According to PET-OMAD-S (machine-learned potential), In2Al2AsBi3 (P3m1, No. 156) has a lowest optical phonon frequency at Γ (imaginary shown as negative) of 17.06 cm^-1, an average lattice thermal conductivity at 300 K of 1.578 W/m·K, a phonon thermal conductivity κph in the plane normal to c at 300 K of 1.895 W/m·K, a lattice contribution to the c-axis thermal conductivity at 300 K of 0.945 W/m·K and an average lattice thermal conductivity of the isotopically pure crystal at 300 K of 1.579 W/m·K.